Relaxed structures from a DFT study of Ag at the coincidence interface of Mo(110) with Ru(0001)

They can include metastable forms and reference structures, such as a clean host or a free molecule. Learned potentials proposed many of the starting structures, and made any amorphous part.

A periodic cell (AgMo89Ru64), relaxed in r2SCAN with the first 31 atoms held:
154
Lattice="-5.4571 -7.7175 0 11.8238 -2.5725 0 -0.0549 -0.0776 21.9907" pbc="T T T"
Ru -0.762 -8.306 18.39
Ru -5.352 -7.652 18.4
Ru 6.519 -7.525 18.443
Ru 1.784 -7.045 18.424
Ru 4.373 -6.079 18.427
Ru -0.421 -5.485 18.424
Ru 6.842 -4.699 18.4
Ru 9.372 -3.754 18.443
Ru 4.514 -3.25 18.439
Ru -0.374 -2.723 18.427
Ru 2.247 -1.646 18.439
Ru 4.053 -8.742 18.524
Ru -2.884 -6.584 18.488
Ru 9.046 -6.485 18.524
Ru 7.026 -2.016 18.488
Ru 2.083 -4.283 18.559
Mo -3.232 -7.916 20.695
Mo 2.267 -7.928 20.73
Mo 4.991 -7.882 20.741
Mo 7.729 -7.918 20.704
Mo -0.415 -7.815 20.73
Mo 1.317 -5.367 20.724
Mo 6.768 -5.431 20.709
Mo -1.415 -5.324 20.73
Mo 4.039 -5.251 20.724
Mo 9.545 -5.314 20.741
Mo 0.518 -2.761 20.724
Mo 5.887 -2.788 20.695
Mo 11.262 -2.821 20.709
Mo 3.181 -2.73 20.727
Mo 8.598 -2.744 20.704
Mo 1.407 -9.122 0.946
Mo 6.859 -9.128 0.948
Mo -2.233 -6.548 0.944
Mo 5.05 -3.972 0.95
Mo 7.765 -3.982 0.949
Mo 1.408 -1.395 0.949
Mo 4.142 -1.391 0.95
Mo 4.132 -9.128 0.955
Mo 5.949 -6.551 0.96
Mo 8.676 -6.553 0.954
Mo 0.503 -6.541 0.977
Mo 3.223 -6.541 0.962
Mo -0.406 -3.973 0.961
Mo 2.321 -3.968 0.966
Mo 10.497 -3.979 0.962
Mo -3.129 -7.838 3.177
Mo -0.397 -7.834 3.178
Mo 2.328 -7.838 3.178
Mo 5.054 -7.838 3.179
Mo 7.782 -7.84 3.168
Mo -1.312 -5.262 3.177
Mo 1.422 -5.263 3.182
Mo 4.148 -5.261 3.182
Mo 6.872 -5.267 3.171
Mo 9.604 -5.265 3.179
Mo 0.515 -2.691 3.176
Mo 3.242 -2.689 3.176
Mo 5.965 -2.691 3.179
Mo 8.688 -2.692 3.174
Mo 11.418 -2.697 3.171
Mo 1.439 -9.131 5.416
Mo 4.151 -9.123 5.397
Mo 6.889 -9.122 5.389
Mo -2.208 -6.554 5.402
Mo 0.525 -6.554 5.403
Mo 5.975 -6.555 5.408
Mo 8.699 -6.558 5.386
Mo 3.252 -6.55 5.409
Mo -0.379 -3.984 5.401
Mo 2.339 -3.975 5.42
Mo 5.072 -3.981 5.403
Mo 7.791 -3.976 5.403
Mo 10.525 -3.985 5.39
Mo 1.436 -1.413 5.398
Mo 4.163 -1.407 5.408
Mo -3.1 -7.844 7.629
Mo -0.379 -7.836 7.61
Mo 2.358 -7.841 7.633
Mo 5.075 -7.844 7.626
Mo 7.814 -7.843 7.621
Mo -1.289 -5.264 7.624
Mo 1.45 -5.268 7.626
Mo 4.176 -5.272 7.64
Mo 6.898 -5.275 7.633
Mo 9.607 -5.309 7.565
Mo 3.275 -2.697 7.632
Mo 5.987 -2.696 7.637
Mo 11.464 -2.665 7.564
Mo 0.52 -2.682 7.652
Mo 8.744 -2.719 7.652
Ag 10.531 -3.991 9.731
Mo 6.888 -9.185 9.835
Mo 6.04 -6.67 9.85
Mo 0.513 -6.605 9.824
Mo 1.472 -9.179 9.859
Mo 4.151 -9.045 9.891
Mo -2.261 -6.546 9.857
Mo 3.275 -6.486 9.885
Mo 8.778 -6.5 9.867
Mo -0.285 -4.044 9.873
Mo 2.35 -3.996 9.877
Mo 5.055 -4.013 9.877
Mo 7.739 -3.989 9.861
Mo 1.558 -1.444 9.874
Mo 4.253 -1.334 9.857
Ru 8.059 -7.748 12.013
Ru 5.65 -8.858 12.145
Ru 0.796 -8.3 12.141
Ru -3.934 -7.826 12.107
Ru -1.311 -6.809 12.138
Ru 1.126 -5.585 12.06
Ru 3.622 -4.567 12.139
Ru 6.138 -3.352 12.118
Ru 1.215 -2.884 12.105
Ru 8.583 -2.33 12.066
Ru 3.337 -7.338 12.187
Ru 5.803 -5.992 12.177
Ru 8.362 -4.987 12.162
Ru -1.253 -4.051 12.161
Ru 3.709 -1.903 12.156
Ru 10.904 -3.847 12.267
Ru 6.355 -10.257 14.245
Ru -0.756 -8.258 14.231
Ru 6.544 -7.534 14.241
Ru 1.765 -7.06 14.238
Ru -2.961 -6.58 14.235
Ru -0.475 -5.47 14.233
Ru 2.186 -1.616 14.245
Ru 4.051 -8.727 14.288
Ru 9.023 -6.468 14.282
Ru 4.267 -5.992 14.262
Ru 6.809 -4.798 14.257
Ru 2.025 -4.319 14.261
Ru 9.291 -3.708 14.259
Ru 4.523 -3.261 14.25
Ru -0.29 -2.763 14.253
Ru 7.022 -2.055 14.253
Ru 5.64 -8.835 16.337
Ru 0.857 -8.355 16.332
Ru -3.845 -7.877 16.3
Ru 8.128 -7.753 16.318
Ru -1.374 -6.779 16.329
Ru 5.901 -6.088 16.341
Ru 1.13 -5.601 16.295
Ru 8.408 -5.013 16.343
Ru 3.61 -4.552 16.338
Ru -1.191 -4.065 16.345
Ru 10.911 -3.838 16.344
Ru 6.103 -3.336 16.301
Ru 1.296 -2.915 16.334
Ru 8.598 -2.292 16.326
Ru 3.793 -1.835 16.307
Ru 3.355 -7.281 16.353

A periodic cell (AgMo89Ru64), relaxed in r2SCAN with the first 31 atoms held:
154
Lattice="-5.4571 -7.7175 0 11.8238 -2.5725 0 -0.0549 -0.0776 21.9907" pbc="T T T"
Ru -0.762 -8.306 18.39
Ru -5.352 -7.652 18.4
Ru 6.519 -7.525 18.443
Ru 1.784 -7.045 18.424
Ru 4.373 -6.079 18.427
Ru -0.421 -5.485 18.424
Ru 6.842 -4.699 18.4
Ru 9.372 -3.754 18.443
Ru 4.514 -3.25 18.439
Ru -0.374 -2.723 18.427
Ru 2.247 -1.646 18.439
Ru 4.053 -8.742 18.524
Ru -2.884 -6.584 18.488
Ru 9.046 -6.485 18.524
Ru 7.026 -2.016 18.488
Ru 2.083 -4.283 18.559
Mo -3.232 -7.916 20.695
Mo 2.267 -7.928 20.73
Mo 4.991 -7.882 20.741
Mo 7.729 -7.918 20.704
Mo -0.415 -7.815 20.73
Mo 1.317 -5.367 20.724
Mo 6.768 -5.431 20.709
Mo -1.415 -5.324 20.73
Mo 4.039 -5.251 20.724
Mo 9.545 -5.314 20.741
Mo 0.518 -2.761 20.724
Mo 5.887 -2.788 20.695
Mo 11.262 -2.821 20.709
Mo 3.181 -2.73 20.727
Mo 8.598 -2.744 20.704
Mo 1.396 -9.115 0.947
Mo -2.246 -6.54 0.946
Mo 5.04 -3.968 0.949
Mo 1.394 -1.388 0.949
Mo 4.13 -1.388 0.949
Mo 4.121 -9.121 0.955
Mo 6.848 -9.123 0.951
Mo 0.491 -6.535 0.979
Mo 3.211 -6.533 0.963
Mo 5.941 -6.547 0.963
Mo 8.665 -6.546 0.955
Mo -0.416 -3.969 0.962
Mo 2.308 -3.961 0.967
Mo 7.754 -3.976 0.95
Mo 10.487 -3.973 0.963
Mo -3.148 -7.826 3.179
Mo -0.419 -7.819 3.177
Mo 2.31 -7.826 3.177
Mo 5.032 -7.825 3.181
Mo 7.762 -7.828 3.175
Mo 1.399 -5.25 3.188
Mo 6.852 -5.256 3.175
Mo 9.583 -5.255 3.18
Mo -1.335 -5.249 3.177
Mo 4.127 -5.248 3.181
Mo 0.491 -2.677 3.183
Mo 3.22 -2.674 3.172
Mo 5.944 -2.677 3.18
Mo 8.671 -2.683 3.174
Mo 11.398 -2.683 3.175
Mo 1.404 -9.11 5.401
Mo 4.119 -9.102 5.412
Mo 6.857 -9.111 5.398
Mo -2.24 -6.533 5.403
Mo 0.491 -6.533 5.4
Mo 3.219 -6.533 5.411
Mo 5.946 -6.538 5.402
Mo 8.684 -6.542 5.412
Mo -0.418 -3.96 5.41
Mo 2.315 -3.956 5.409
Mo 5.037 -3.961 5.409
Mo 7.763 -3.964 5.398
Mo 10.493 -3.964 5.404
Mo 1.4 -1.39 5.408
Mo 4.124 -1.394 5.397
Mo -3.147 -7.814 7.638
Mo -0.427 -7.842 7.572
Mo 5.044 -7.823 7.613
Mo 7.768 -7.822 7.616
Mo 6.856 -5.251 7.622
Mo 1.422 -5.21 7.617
Mo 4.141 -5.241 7.638
Mo 9.582 -5.245 7.611
Mo 0.495 -2.663 7.638
Mo 3.232 -2.655 7.65
Mo 5.954 -2.67 7.637
Mo 8.672 -2.673 7.617
Mo 11.402 -2.678 7.624
Mo 2.295 -7.794 7.66
Mo -1.3 -5.253 7.66
Mo 6.838 -9.133 9.839
Ag 0.447 -6.592 9.835
Mo 3.311 -6.458 9.843
Mo 7.747 -3.989 9.837
Mo -0.38 -3.851 9.845
Mo 4.219 -1.258 9.849
Mo 1.454 -9.228 9.884
Mo 4.133 -9.056 9.86
Mo 5.991 -6.623 9.85
Mo -2.373 -6.529 9.877
Mo 8.723 -6.51 9.861
Mo 2.312 -3.96 9.877
Mo 5.017 -3.956 9.888
Mo 10.398 -3.953 9.85
Mo 1.41 -1.408 9.889
Ru 8.085 -7.762 12.029
Ru 8.627 -2.358 12.029
Ru -3.889 -7.842 12.117
Ru 3.625 -4.599 12.135
Ru 6.176 -3.383 12.115
Ru 1.272 -2.934 12.133
Ru 3.748 -1.925 12.14
Ru 5.665 -8.881 12.155
Ru 0.828 -8.341 12.153
Ru 3.358 -7.341 12.156
Ru -1.325 -6.818 12.152
Ru 5.845 -6.008 12.187
Ru 1.166 -5.58 12.17
Ru 8.375 -5.012 12.153
Ru -1.227 -4.1 12.156
Ru -0.799 -1.31 12.186
Ru -0.736 -8.271 14.224
Ru 6.559 -7.55 14.241
Ru 1.794 -7.083 14.238
Ru -2.942 -6.591 14.238
Ru -0.459 -5.488 14.239
Ru 9.334 -3.724 14.241
Ru 4.54 -3.278 14.249
Ru 7.039 -2.073 14.239
Ru 2.21 -1.631 14.248
Ru 6.374 -10.271 14.259
Ru 4.064 -8.742 14.276
Ru 9.043 -6.473 14.276
Ru 4.294 -6.007 14.261
Ru 6.832 -4.807 14.259
Ru 2.044 -4.338 14.26
Ru -0.278 -2.773 14.261
Ru 5.645 -8.842 16.341
Ru 0.865 -8.366 16.331
Ru -3.83 -7.885 16.302
Ru 8.139 -7.758 16.319
Ru 3.368 -7.291 16.345
Ru -1.362 -6.791 16.329
Ru 5.914 -6.095 16.343
Ru 1.142 -5.613 16.302
Ru 8.421 -5.017 16.341
Ru 3.624 -4.562 16.335
Ru -1.183 -4.072 16.345
Ru 10.919 -3.846 16.343
Ru 6.115 -3.342 16.301
Ru 1.305 -2.923 16.334
Ru 8.611 -2.305 16.319
Ru 3.807 -1.844 16.306

A periodic cell (AgMo89Ru64), relaxed in r2SCAN with the first 31 atoms held:
154
Lattice="-5.4571 -7.7175 0 11.8238 -2.5725 0 -0.0549 -0.0776 21.9907" pbc="T T T"
Ru -0.762 -8.306 18.39
Ru -5.352 -7.652 18.4
Ru 6.519 -7.525 18.443
Ru 1.784 -7.045 18.424
Ru 4.373 -6.079 18.427
Ru -0.421 -5.485 18.424
Ru 6.842 -4.699 18.4
Ru 9.372 -3.754 18.443
Ru 4.514 -3.25 18.439
Ru -0.374 -2.723 18.427
Ru 2.247 -1.646 18.439
Ru 4.053 -8.742 18.524
Ru -2.884 -6.584 18.488
Ru 9.046 -6.485 18.524
Ru 7.026 -2.016 18.488
Ru 2.083 -4.283 18.559
Mo -3.232 -7.916 20.695
Mo 2.267 -7.928 20.73
Mo 4.991 -7.882 20.741
Mo 7.729 -7.918 20.704
Mo -0.415 -7.815 20.73
Mo 1.317 -5.367 20.724
Mo 6.768 -5.431 20.709
Mo -1.415 -5.324 20.73
Mo 4.039 -5.251 20.724
Mo 9.545 -5.314 20.741
Mo 0.518 -2.761 20.724
Mo 5.887 -2.788 20.695
Mo 11.262 -2.821 20.709
Mo 3.181 -2.73 20.727
Mo 8.598 -2.744 20.704
Mo 1.387 -9.132 0.945
Mo 6.838 -9.14 0.95
Mo -2.256 -6.557 0.944
Mo 5.028 -3.982 0.95
Mo 7.745 -3.994 0.95
Mo 4.122 -1.401 0.949
Mo 4.11 -9.138 0.955
Mo 3.204 -6.552 0.961
Mo 5.93 -6.564 0.961
Mo 8.655 -6.563 0.955
Mo 0.483 -6.549 0.976
Mo -0.428 -3.982 0.96
Mo 2.299 -3.978 0.966
Mo 10.475 -3.99 0.961
Mo 1.388 -1.405 0.95
Mo -3.172 -7.857 3.178
Mo -0.44 -7.855 3.175
Mo 2.29 -7.86 3.176
Mo 5.015 -7.859 3.182
Mo 7.741 -7.86 3.175
Mo -1.355 -5.283 3.176
Mo 1.379 -5.283 3.176
Mo 4.109 -5.282 3.179
Mo 6.834 -5.289 3.17
Mo 9.563 -5.286 3.182
Mo 0.469 -2.709 3.178
Mo 3.2 -2.707 3.179
Mo 5.927 -2.713 3.177
Mo 8.651 -2.715 3.175
Mo 11.378 -2.715 3.17
Mo 1.373 -9.16 5.401
Mo 4.098 -9.158 5.398
Mo 6.832 -9.164 5.415
Mo -2.274 -6.581 5.398
Mo 0.466 -6.576 5.386
Mo 3.189 -6.581 5.409
Mo 5.916 -6.589 5.405
Mo 8.644 -6.584 5.399
Mo -0.446 -4.01 5.409
Mo 2.278 -4.013 5.395
Mo 5.019 -4.016 5.399
Mo 7.728 -4.009 5.414
Mo 10.461 -4.015 5.404
Mo 1.363 -1.43 5.4
Mo 4.1 -1.437 5.396
Mo 2.274 -7.888 7.631
Mo 4.99 -7.882 7.619
Mo 7.733 -7.889 7.627
Mo -0.439 -7.848 7.566
Mo -1.372 -5.311 7.63
Mo 1.359 -5.315 7.625
Mo 4.09 -5.312 7.633
Mo 6.825 -5.323 7.626
Mo 9.551 -5.32 7.617
Mo 3.16 -2.774 7.574
Mo 0.449 -2.739 7.634
Mo 8.635 -2.737 7.627
Mo 11.351 -2.736 7.628
Mo -3.168 -7.905 7.652
Mo 5.885 -2.727 7.653
Ag 4.102 -1.439 9.736
Mo 6.809 -9.199 9.842
Mo 0.399 -6.678 9.83
Mo 7.704 -4.045 9.843
Mo 1.439 -9.253 9.892
Mo 4.103 -9.126 9.868
Mo 5.916 -6.71 9.855
Mo -2.384 -6.558 9.896
Mo 8.673 -6.568 9.864
Mo 3.145 -6.541 9.865
Mo 5.022 -4.127 9.866
Mo 10.351 -4.061 9.859
Mo -0.395 -4.045 9.863
Mo 2.275 -4.018 9.879
Mo 1.257 -1.466 9.865
Ru 1.166 -5.579 12.018
Ru 0.828 -8.269 12.144
Ru -3.842 -7.856 12.103
Ru 8.09 -7.745 12.055
Ru -1.257 -6.79 12.144
Ru 3.663 -4.545 12.12
Ru 6.143 -3.34 12.101
Ru 1.304 -2.881 12.118
Ru 8.64 -2.345 12.058
Ru 5.664 -8.848 12.161
Ru 3.427 -7.321 12.166
Ru 5.88 -5.974 12.181
Ru 8.405 -5.001 12.161
Ru -1.234 -4.022 12.163
Ru -0.782 -1.261 12.186
Ru 3.816 -1.826 12.256
Ru 6.569 -7.533 14.25
Ru 1.816 -7.06 14.227
Ru -2.937 -6.571 14.248
Ru -0.448 -5.458 14.227
Ru 9.345 -3.709 14.25
Ru 4.546 -3.257 14.245
Ru 7.055 -2.061 14.249
Ru 2.226 -1.618 14.244
Ru 6.392 -10.248 14.26
Ru 4.072 -8.73 14.285
Ru -0.707 -8.227 14.256
Ru 9.049 -6.462 14.284
Ru 4.307 -5.976 14.257
Ru 6.844 -4.781 14.258
Ru 2.05 -4.33 14.26
Ru -0.256 -2.749 14.258
Ru 5.652 -8.833 16.343
Ru 0.884 -8.351 16.33
Ru -3.825 -7.878 16.302
Ru 8.145 -7.746 16.326
Ru -1.356 -6.768 16.329
Ru 5.919 -6.079 16.337
Ru 1.146 -5.606 16.292
Ru 8.426 -5.007 16.343
Ru 3.627 -4.549 16.333
Ru 6.119 -3.334 16.301
Ru 1.316 -2.915 16.333
Ru 8.619 -2.293 16.327
Ru 3.813 -1.833 16.315
Ru -0.893 -1.263 16.337
Ru 3.373 -7.277 16.351
Ru -1.173 -4.062 16.351

A periodic cell (AgMo89Ru64), relaxed in r2SCAN with the first 31 atoms held:
154
Lattice="-5.4571 -7.7175 0 11.8238 -2.5725 0 -0.0549 -0.0776 21.9907" pbc="T T T"
Ru -0.762 -8.306 18.39
Ru -5.352 -7.652 18.4
Ru 6.519 -7.525 18.443
Ru 1.784 -7.045 18.424
Ru 4.373 -6.079 18.427
Ru -0.421 -5.485 18.424
Ru 6.842 -4.699 18.4
Ru 9.372 -3.754 18.443
Ru 4.514 -3.25 18.439
Ru -0.374 -2.723 18.427
Ru 2.247 -1.646 18.439
Ru 4.053 -8.742 18.524
Ru -2.884 -6.584 18.488
Ru 9.046 -6.485 18.524
Ru 7.026 -2.016 18.488
Ru 2.083 -4.283 18.559
Mo -3.232 -7.916 20.695
Mo 2.267 -7.928 20.73
Mo 4.991 -7.882 20.741
Mo 7.729 -7.918 20.704
Mo -0.415 -7.815 20.73
Mo 1.317 -5.367 20.724
Mo 6.768 -5.431 20.709
Mo -1.415 -5.324 20.73
Mo 4.039 -5.251 20.724
Mo 9.545 -5.314 20.741
Mo 0.518 -2.761 20.724
Mo 5.887 -2.788 20.695
Mo 11.262 -2.821 20.709
Mo 3.181 -2.73 20.727
Mo 8.598 -2.744 20.704
Mo 1.393 -9.117 0.948
Mo 6.846 -9.125 0.949
Mo -2.249 -6.541 0.945
Mo 5.035 -3.967 0.949
Mo 4.116 -9.122 0.955
Mo 0.491 -6.538 0.976
Mo 3.208 -6.535 0.963
Mo 5.938 -6.548 0.963
Mo 8.659 -6.545 0.954
Mo -0.42 -3.971 0.961
Mo 2.305 -3.962 0.968
Mo 7.75 -3.977 0.95
Mo 10.483 -3.975 0.962
Mo 1.394 -1.391 0.952
Mo 4.127 -1.387 0.95
Mo -3.156 -7.83 3.183
Mo -0.427 -7.823 3.176
Mo 2.303 -7.829 3.181
Mo 5.025 -7.829 3.178
Mo 7.755 -7.832 3.176
Mo -1.341 -5.252 3.171
Mo 1.394 -5.251 3.184
Mo 4.123 -5.251 3.179
Mo 6.843 -5.257 3.174
Mo 9.576 -5.257 3.178
Mo 0.484 -2.677 3.183
Mo 3.215 -2.678 3.177
Mo 5.935 -2.681 3.181
Mo 8.663 -2.685 3.175
Mo 11.389 -2.685 3.169
Mo 1.389 -9.112 5.401
Mo 4.124 -9.118 5.41
Mo 6.843 -9.114 5.4
Mo -2.245 -6.535 5.393
Mo 0.48 -6.537 5.407
Mo 3.211 -6.536 5.406
Mo 5.932 -6.54 5.403
Mo 8.664 -6.539 5.401
Mo -0.432 -3.972 5.394
Mo 2.307 -3.965 5.41
Mo 5.021 -3.961 5.418
Mo 7.751 -3.966 5.4
Mo 10.48 -3.966 5.405
Mo 1.387 -1.393 5.396
Mo 4.121 -1.394 5.415
Mo -3.137 -7.8 7.608
Mo -0.422 -7.817 7.614
Mo 2.302 -7.819 7.628
Mo 5.021 -7.825 7.612
Mo 7.753 -7.826 7.618
Mo 6.846 -5.261 7.625
Mo 9.567 -5.253 7.614
Mo -1.34 -5.243 7.631
Mo 1.4 -5.242 7.627
Mo 4.121 -5.249 7.639
Mo 0.456 -2.704 7.596
Mo 5.938 -2.681 7.639
Mo 8.653 -2.675 7.623
Mo 11.405 -2.696 7.649
Mo 3.189 -2.653 7.666
Mo 6.833 -9.068 9.825
Mo 0.448 -6.554 9.825
Mo -2.305 -6.53 9.847
Mo 7.714 -3.984 9.841
Ag 1.361 -1.43 9.839
Mo 1.426 -9.154 9.866
Mo 4.141 -9.073 9.858
Mo 5.956 -6.625 9.852
Mo 3.211 -6.491 9.87
Mo 8.702 -6.52 9.86
Mo 2.311 -4.033 9.899
Mo 4.991 -3.967 9.878
Mo 10.309 -3.982 9.867
Mo -0.365 -3.923 9.853
Mo 4.236 -1.286 9.855
Ru 8.08 -7.765 12.033
Ru 8.632 -2.364 12.024
Ru 5.673 -8.886 12.149
Ru 0.818 -8.301 12.145
Ru -1.301 -6.827 12.141
Ru 1.163 -5.612 12.054
Ru 3.646 -4.583 12.139
Ru 6.174 -3.369 12.109
Ru -3.869 -7.835 12.167
Ru 3.385 -7.356 12.166
Ru 5.861 -6.001 12.192
Ru 8.382 -5.012 12.159
Ru -1.246 -4.076 12.155
Ru 1.3 -2.921 12.159
Ru 3.766 -1.917 12.163
Ru -0.821 -1.302 12.201
Ru -0.727 -8.265 14.237
Ru 6.557 -7.544 14.243
Ru 1.799 -7.073 14.233
Ru -2.942 -6.587 14.231
Ru -0.453 -5.486 14.222
Ru 9.339 -3.722 14.243
Ru 7.045 -2.067 14.241
Ru 6.379 -10.264 14.261
Ru 4.071 -8.744 14.285
Ru 9.045 -6.475 14.283
Ru 4.293 -6 14.261
Ru 6.837 -4.8 14.259
Ru 2.045 -4.336 14.262
Ru 4.547 -3.275 14.253
Ru -0.266 -2.78 14.251
Ru 2.217 -1.629 14.252
Ru 5.648 -8.84 16.34
Ru 0.875 -8.362 16.331
Ru -3.829 -7.882 16.304
Ru 8.14 -7.758 16.317
Ru -1.357 -6.784 16.325
Ru 5.914 -6.089 16.343
Ru 1.141 -5.611 16.295
Ru 8.424 -5.016 16.341
Ru 3.626 -4.56 16.337
Ru -1.178 -4.074 16.347
Ru 6.12 -3.34 16.304
Ru 1.307 -2.921 16.337
Ru 8.615 -2.303 16.321
Ru 3.811 -1.841 16.304
Ru -0.901 -1.278 16.335
Ru 3.367 -7.288 16.351

A periodic cell (AgMo89Ru64), relaxed in r2SCAN with the first 31 atoms held:
154
Lattice="-5.4571 -7.7175 0 11.8238 -2.5725 0 -0.0549 -0.0776 21.9907" pbc="T T T"
Ru -0.762 -8.306 18.39
Ru -5.352 -7.652 18.4
Ru 6.519 -7.525 18.443
Ru 1.784 -7.045 18.424
Ru 4.373 -6.079 18.427
Ru -0.421 -5.485 18.424
Ru 6.842 -4.699 18.4
Ru 9.372 -3.754 18.443
Ru 4.514 -3.25 18.439
Ru -0.374 -2.723 18.427
Ru 2.247 -1.646 18.439
Ru 4.053 -8.742 18.524
Ru -2.884 -6.584 18.488
Ru 9.046 -6.485 18.524
Ru 7.026 -2.016 18.488
Ru 2.083 -4.283 18.559
Mo -3.232 -7.916 20.695
Mo 2.267 -7.928 20.73
Mo 4.991 -7.882 20.741
Mo 7.729 -7.918 20.704
Mo -0.415 -7.815 20.73
Mo 1.317 -5.367 20.724
Mo 6.768 -5.431 20.709
Mo -1.415 -5.324 20.73
Mo 4.039 -5.251 20.724
Mo 9.545 -5.314 20.741
Mo 0.518 -2.761 20.724
Mo 5.887 -2.788 20.695
Mo 11.262 -2.821 20.709
Mo 3.181 -2.73 20.727
Mo 8.598 -2.744 20.704
Mo 1.395 -9.113 0.946
Mo 6.845 -9.119 0.948
Mo -2.248 -6.539 0.946
Mo 5.036 -3.963 0.949
Mo 7.752 -3.974 0.948
Mo 1.396 -1.386 0.949
Mo 4.132 -1.385 0.948
Mo 4.118 -9.12 0.956
Mo 0.489 -6.532 0.977
Mo 3.21 -6.532 0.962
Mo 5.938 -6.545 0.962
Mo 8.664 -6.545 0.955
Mo -0.418 -3.966 0.962
Mo 2.306 -3.959 0.967
Mo 10.485 -3.971 0.961
Mo -3.151 -7.821 3.173
Mo -0.423 -7.817 3.175
Mo 2.304 -7.822 3.178
Mo 5.027 -7.821 3.181
Mo 7.759 -7.826 3.174
Mo 6.847 -5.251 3.17
Mo -1.334 -5.245 3.181
Mo 1.398 -5.248 3.183
Mo 4.123 -5.245 3.179
Mo 9.577 -5.249 3.176
Mo 0.486 -2.673 3.182
Mo 3.216 -2.671 3.176
Mo 5.94 -2.675 3.181
Mo 8.665 -2.678 3.174
Mo 11.395 -2.681 3.171
Mo 1.393 -9.102 5.402
Mo 4.119 -9.101 5.396
Mo 6.851 -9.107 5.402
Mo -2.246 -6.536 5.392
Mo 0.491 -6.529 5.407
Mo 3.206 -6.52 5.42
Mo 5.938 -6.532 5.399
Mo 8.667 -6.528 5.395
Mo -0.422 -3.954 5.396
Mo 2.309 -3.957 5.415
Mo 5.031 -3.958 5.4
Mo 7.76 -3.961 5.407
Mo 10.48 -3.957 5.402
Mo 1.4 -1.378 5.391
Mo 4.125 -1.382 5.415
Mo -3.153 -7.816 7.64
Mo -0.422 -7.809 7.616
Mo 2.31 -7.811 7.631
Mo 5.032 -7.82 7.613
Mo 7.759 -7.821 7.613
Mo -1.347 -5.263 7.594
Mo 9.589 -5.258 7.626
Mo 4.13 -5.243 7.637
Mo 6.841 -5.247 7.615
Mo 3.222 -2.663 7.642
Mo 5.936 -2.665 7.638
Mo 8.658 -2.662 7.619
Mo 11.386 -2.671 7.621
Mo 0.501 -2.614 7.588
Mo 1.371 -5.21 7.659
Mo 6.861 -9.128 9.832
Mo 0.482 -6.619 9.844
Mo 8.629 -6.499 9.826
Mo 7.736 -3.973 9.831
Ag -0.342 -3.933 9.8
Mo 1.418 -9.162 9.872
Mo 4.131 -9.052 9.856
Mo 5.967 -6.629 9.855
Mo -2.284 -6.49 9.861
Mo 3.212 -6.462 9.862
Mo 2.396 -3.965 9.905
Mo 5.031 -3.969 9.878
Mo 10.34 -3.905 9.866
Mo 1.38 -1.426 9.874
Mo 4.171 -1.28 9.85
Ru 8.091 -7.759 12.025
Ru 8.64 -2.367 12.029
Ru 5.669 -8.878 12.142
Ru -3.887 -7.84 12.109
Ru -1.29 -6.821 12.144
Ru 1.172 -5.636 12.068
Ru 8.407 -5.023 12.148
Ru 3.652 -4.592 12.148
Ru 6.173 -3.376 12.113
Ru 1.261 -2.915 12.127
Ru 0.811 -8.317 12.157
Ru 3.37 -7.361 12.159
Ru 5.855 -6.011 12.197
Ru -1.246 -4.08 12.234
Ru 3.754 -1.937 12.15
Ru -0.806 -1.315 12.2
Ru -0.738 -8.276 14.235
Ru 6.564 -7.552 14.245
Ru 1.797 -7.079 14.239
Ru -2.938 -6.598 14.237
Ru -0.447 -5.494 14.231
Ru 7.051 -2.076 14.246
Ru 2.213 -1.639 14.241
Ru 6.377 -10.272 14.252
Ru 4.07 -8.749 14.28
Ru 9.043 -6.482 14.271
Ru 4.293 -6.012 14.262
Ru 6.843 -4.807 14.255
Ru 2.052 -4.343 14.267
Ru 9.337 -3.72 14.25
Ru 4.549 -3.279 14.257
Ru -0.267 -2.778 14.27
Ru 5.647 -8.843 16.342
Ru 0.87 -8.367 16.329
Ru -3.831 -7.89 16.301
Ru 8.141 -7.759 16.316
Ru -1.362 -6.787 16.324
Ru 5.917 -6.095 16.34
Ru 1.143 -5.617 16.299
Ru 8.422 -5.019 16.34
Ru 3.627 -4.565 16.338
Ru 6.121 -3.345 16.303
Ru 1.31 -2.925 16.338
Ru 8.615 -2.303 16.324
Ru 3.805 -1.846 16.309
Ru -0.902 -1.275 16.337
Ru 3.369 -7.294 16.35
Ru -1.18 -4.079 16.354
